{"formula": "SnIn2Rh2", "sg": "P-3m1", "xc": "PET-OMAD-S (machine-learned potential)", "B_0 [GPa]": 124}
{"formula": "ordered Ba0.75Sr0.25Mg", "sg": "P4/mmm", "case": "neutral H in an interstitial position (H_i), 32-atom cell", "xc": "r2SCAN+rVV10+SOC", "electronic DOS in a window of about ±0.4 eV centered on the Fermi energy [states/eV per atom]": 0.888}
{"formula": "Ga3FeNb2", "sg": "P63/mmc", "case": "(10-10) slab, 13.1 Å film", "xc": "PET-OMat-S (machine-learned potential)", "γ_surf [J/m2]": 1.5}
{"formula": "AgLaSb", "sg": "P63/mmc", "case": "Bi incorporated on the Sb sublattice (BiSb), 1 in 12", "xc": "GAM", "remark": "doubtful: it relaxed to a cell whose proportions differ from the given one's by over 8%", "calculated occupied-unoccupied gap [eV]": 0.000}
{"formula": "RuLaBa2S3O3", "sg": "Fmm2", "xc": "SOGGA", "electronic DOS in a window of about ±0.4 eV centered on the Fermi energy [states/eV per atom]": 0.392, "spin polarisation of the electronic states near the Fermi level [%]": 6.30, "highest spin magnetic moment among all atomic sites [μB]": 1.465}
{"formula": "Ag3SbF12", "sg": "P-1", "case": "Cl substituting for F (site 2 of 6), 1 in 24", "xc": "PBEsol", "calculated largest E_g near the Fermi energy [eV]": 1.235, "calculated occupied-unoccupied gap [eV]": 0.105}
{"formula": "SrAgO2", "sg": "C2/m", "xc": "PBEsol", "formation energy [eV atom⁻¹]": -1.5}
{"formula": "SmSeO3Cl", "sg": "Pnma", "xc": "HSE06", "highest spin magnetic moment among all atomic sites [μB]": 4.873}
{"formula": "ordered NbW2.5Mo2.5", "sg": "C2/m", "xc": "HISS", "electronic DOS in a window of about ±0.4 eV centered on the Fermi energy [states/eV per atom]": 0.305}
{"formula": "Al7N2As5", "sg": "Cm", "case": "Cd incorporated on the Al sublattice (CdAl) (site 4 of 4), 1 in 14", "xc": "HSE06", "calculated occupied-unoccupied gap [eV]": 0.000}
{"formula": "Ag4MgCa", "sg": "F-43m", "case": "Li incorporated on the Mg sublattice (LiMg), 1 in 4", "xc": "MS-B86bl", "substitutional energy [eV]": 0.0}
{"formula": "YGa2AlN4", "sg": "Pmm2", "case": "neutral Ga vacancy, 32-atom cell, from the pure elements", "xc": "PBEsol", "E_form [eV]": 6.8}